Calculated properties

r²SCAN gives ordered Rb$_{0.5}$Na$_{0.5}$O [P6$_{3}$/mmc, no. 194] a magnetic moment of 0.0 μ_B/atom.
r²SCAN predicts that CaPtZn [Pnma, no. 62] has a magnetic moment of 0.0 μ_B/atom.
r²SCAN predicts that K$_{4}$NaAlO$_{4}$ [I222, no. 23] has a magnetic moment of 0.0 μ_B/atom.
r²SCAN predicts that W$_{2}$CO$_{2}$ [P6$_{3}$/mmc, no. 194] has a magnetic moment of 0.0 μ_B/atom.
r2SCAN+rVV10 gives BaPdGe3 [I4mm] a magnetic moment of 0.0 μ_B/atom.
HSE predicts that Eu$_{2}$BeSiF$_{2}$ [R3m, no. 160] has a magnetic moment of 2.3 μ_B/atom.
r²SCAN gives ZrNiSb [Pnma, no. 62] a magnetic moment of 0.0 μ_B/atom.
r²SCAN gives Zr$_{2}$Co$_{2}$In [P4/mbm, no. 127] a magnetic moment of 0.0 μ_B/atom.
r²SCAN predicts that BaBi$_{2}$O$_{6}$ [P$\bar{3}$1m, no. 162] has a magnetic moment of 0.0 μ_B/atom.
r2SCAN+rVV10 predicts that CsCu4Sb2 [P63/mmc] has a magnetic moment of 0.0 μ_B/atom.
r2SCAN+U predicts that FeAsO$_{4}$ (ferric arsenate) [C222$_{1}$, no. 20] has a magnetic moment of 0.0 μ_B/atom.
r2SCAN+rVV10 gives TlNbOBr$_{4}$ [C2, no. 5] a magnetic moment of 0.0 μ_B/atom.
GGA-PBEsol predicts that scheelite-type CaZnF$_{4}$ has a magnetic moment of 0.0 μ_B/atom.
r²SCAN gives Tm$_{2}$BCN [I4mm, no. 107] (remark: 4f moments left out) a magnetic moment of 0.0 μ_B/atom.
r²SCAN gives K3PO4 [Pmmn] a magnetic moment of 0.0 μ_B/atom.
r2SCAN+rVV10 gives ThCoSn [P$\bar{6}$2m, no. 189] a magnetic moment of 0.0 μ_B/atom.